Ni1 Sn1 Y1 [Pnma, #62], crystal structure from r2SCAN, cell edges b, a, c in order of increasing length / r²SCAN + SOC / vF (Fermi-surface average) 4.41 ×10⁵ m/s
La1 Mg2 Pd1 [Cmcm, #63], r2SCAN-relaxed structure, a < c < b / r2SCAN / vF (Fermi-surface average) 4.51 ×10⁵ m/s